{"formula": "bare W(110)", "case": "reaction MoOF4 → MoF4* + O*, 1.13 nm² cell, gas at 10 Pa", "xc": "transition-state theory on rev-vdW-DF2//r²SCAN+rVV10", "remark": "this method missed its lab check on sticking probabilities; a higher saddle may lie on the way; the adsorbed molecule has a nearly broken bond", "common logarithm of the forward reaction rate coefficient (per second, from the adsorbed state) at 250 °C": 12.5}